DFT results

At the r2SCAN+rVV10 level, the (010) surface of AgC4N3 (No. 46) shows a CBM depth below vacuum (semi-local functional) of 2.42 eV and an ionization potential (semilocal DFT) of 6.25 eV.
At the r2SCAN+rVV10 level, In5Sn2Bi5 (No. 12) shows a V/N of 28.8 A^3/atom.
At the the study of adsorption in the RPA (on RPBE's orbitals and structures) level, the (111) surface of L12 ScPt3 (Pm-3m) shows a RPA energy of CO bound to a single surface atom minus that at its lowest-energy other site of 0.02 eV.
According to r2SCANh, ScGeTe3 (No. 11) has a magnetization M of 0.00 μ_B/atom.
According to r2SCAN, Cu8Ti15SbO40 (No. 1) (remark: the magnetic order is undecided) has a maximum local magnetic moment of 0.65 μ_B, a saturation magnetic polarisation Js of 0.09 T, a magnitude of the spin polarization at the Fermi level of 99 % and a ferromagnetic stabilization energy relative to the lowest competing magnetic order of -1 meV per magnetic atom.
At the r2SCAN+rVV10, against HSE06's band edges level, an interstitial F atom in Cu2HgSiTe3S (No. 8) shows a donor level below the CBM of 0.56 eV, an energy of the defect's acceptor level (E_VBM = 0) of 0.23 eV and a distance of the deepest charge transition level from the closer band edge of 0.23 eV.
At the r2SCAN level, Pr2Ti3O8Cl2 (No. 60) shows a V/N of 14.6 A^3/atom.
According to r2SCAN+D3, the (101) surface of chalcopyrite LiAlTe2 (remark: from the mean of two faces 0.8 eV apart; about 0.3 eV more on a face of like energy) has an ionization potential (semilocal DFT) of 5.61 eV and a CBM depth below vacuum (semi-local functional) of 2.89 eV.
According to band alignment in G0W0 (on r2SCAN's bands), the (100) surface of Ba2AuInO4 (No. 123) has a G₀W₀ ionisation potential (IP) of 4.09 eV and a G0W0 electron affinity of 0.86 eV.
According to r2SCAN, interstitial He in La2MgVO6 (R-3) (remark: in a cell of 20 atoms) has a binding energy of a single interstitial He atom of -1.84 eV and an excess volume of the cell with one added He atom over the pristine cell of 7.9 Å³.
At the r2SCAN level, the (001) surface of LaTiN2 (No. 59) shows an electron work function of 2.17 eV.
At the DD-r2SCANH with spin-orbit coupling level, ordered BeGe0.5Si0.5P2 (No. 82) shows a computed VBM–CBM gap of 1.59 eV.